Q: What does HSE06 on r²SCAN geometries give for an O atom (bonded to 2 In, 1 Ga and 1 Zn; 3.76 Å from the defect) at an O vacancy holding two H (charge +2; as one H on metal and a hydroxyl; the missing O was bonded to 2 Ga and 1 Zn; nearest metals Ga at 1.8 Å, Zn at 1.9 Å, Ga at 2.4 Å, In at 2.8 Å and Zn at 3.6 Å) in a-InGaZnO4 (cooling rate 270 K/ps) (remark: such values missed their lab check; a learned potential made the glass; includes a lasting rearrangement of the glass)?
A: The ¹⁷O QCC (C_Q) is -3.22 MHz.